Simulation summary

Co3Pd5 (space group #65) / DFT-r2SCAN / average volume per atom 13.7 Å³/atom
Sr12YCu12Sc11Se36 (space group C2/m) / DFT-r2SCAN / average volume per atom 22.9 Å³/atom
Zr2Ru (space group P4/mmm) / DFT-r2SCAN / average volume per atom 19.1 Å³/atom
Ca2PdGa3 (space group #8) / DFT-r2SCAN / average volume per atom 20.7 Å³/atom
PdPt6Sb (space group #225) / DFT-r2SCAN / average volume per atom 15.8 Å³/atom
PdIn31S32 (space group Cm) / DFT-r2SCAN / average volume per atom 24.1 Å³/atom
Na2AgP (space group #194) / DFT-r2SCAN / average volume per atom 20.2 Å³/atom
PuNiC2 (space group #38) / DFT-r2SCAN / average volume per atom 12.7 Å³/atom
Ge2Te3 (space group #162) / r²SCAN+rVV10 / average volume per atom 29.5 Å³/atom
Bi4Te3Se3 (space group #160) / r²SCAN+rVV10 / average volume per atom 32.0 Å³/atom
VCo2B4 (space group #71) / DFT-r2SCAN / average volume per atom 7.7 Å³/atom
YPt3Al2 (space group #194) / DFT-r2SCAN / average volume per atom 17.1 Å³/atom
Hg3SnO2F6 (space group #164) / HSE06+D3 / average volume per atom 17.8 Å³/atom
La4Sn2Sb (space group #122) / DFT-r2SCAN / average volume per atom 33.7 Å³/atom
Fe2GeO5 (space group P-1) / r²SCANh / average volume per atom 10.9 Å³/atom
orthorhombic perovskite BaUO3 / DFT-r2SCAN / average volume per atom 17.2 Å³/atom